First-principles data

At the transition-state theory on r2SCAN+rVV10 level, the reaction C5H7N2* + H2O → IMe + OH* at a full inhibitor layer of 1,3-dimethylimidazol-2-ylidene (bound by IMe → C5H7N2* + ½ H2; 3.4 per nm²) on clean Cu(111) (1.48 nm² cell, gas at 10 Pa) (remark: this method missed its lab check on layers' densities and losses) shows a common logarithm of k_des in s⁻¹ for the volatile product at 250 °C of 8.4 and a log10 of the reaction probability per impingement at T = 250 °C of -6.9.
At the transition-state theory on rev-vdW-DF2//r2SCAN+rVV10 level, the reaction [C2H4S2]H* + HfCl4 → [C2H4S2]HfCl3* + HCl at a full inhibitor layer of 1,2-ethanedithiol (bound by ethanedithiol → C2H5S2* + ½ H2; 3.2 per nm²) on clean Ru(0001) (1.57 nm² cell, gas at 10 Pa) (remark: not checked against measurements; with estimated vibrations) shows a lg(r_net / s⁻¹) per site, competing pathways excluded, T = 250 °C of 1.5.
According to transition-state theory on r2SCAN+rVV10, the reaction OH* + OctPO3H2 → C8H18O3P* + H2O (with further changes of bonds; OctPO3H2 = octylphosphonic acid) on amorphous HfO2 with 6.7 OH per nm² (2.39 nm² cell, gas at 10 Pa) (remark: this method missed its lab check on sticking probabilities; a lower path may exist; no saddle was found; one patch of a glass that a learned potential made; with estimated vibrations) has a log10 of the reaction probability per impingement at T = 250 °C of 0.0.
According to optB88-vdW//r2SCAN+rVV10, the reaction O-H* + Ru(acac)2(CO)2 → O-Ru(acac)(CO)2* + Hacac (Ru(acac)2(CO)2 = bis(acetylacetonato)dicarbonylruthenium) on O-terminated TiN(111) with 1 ML O on the sites of the next N layer and H on 1/3 of the O atoms (1.62 nm² cell) (remark: r2SCAN+rVV10 missed its lab check on barriers; from a constrained structure, not a true saddle; its electronic state is in doubt) has an Ea from the adsorbed state of 0.80 eV and an apparent activation energy relative to the separated reactants of -0.43 eV.
At the rev-vdW-DF2//r2SCAN+rVV10 level, MoF6 adsorbed on a full inhibitor layer of butanal (bound by butanal → C4H7O* + ½ H2; 4.0 per nm²) on clean W(110) (1.48 nm² cell) (remark: not checked against measurements; the adsorbed precursor is ionized, so this holds only at about one per cell) shows an energy of molecular adsorption, with negative values meaning bound of -0.89 eV.
At the transition-state theory on optB88-vdW//r2SCAN+rVV10 level, the reaction O-[C3H9Si]* + MoCl5 → O-MoCl4* + [C3H9Si]Cl at a full inhibitor layer of (dimethylamino)trimethylsilane (bound by SiMe3(NMe2) + H* → SiC3H9* + C2H7N; 2.5 per nm²), less one molecule per cell, on (101)-oriented α-cristobalite SiO₂ with single ≡Si–OH groups at a surface concentration of 4.9 nm⁻² (1.63 nm² cell, gas at 10 Pa) (remark: not checked against measurements; an unconfirmed saddle; with estimated vibrations) shows a lg(r_net / s⁻¹) per site, competing pathways excluded, T = 250 °C of -19.0, a lg(r_net / s⁻¹) per site, competing pathways excluded, T = 400 °C of -15.2 and a lg(r_net / s⁻¹) per site, competing pathways excluded, T = 550 °C of -12.8.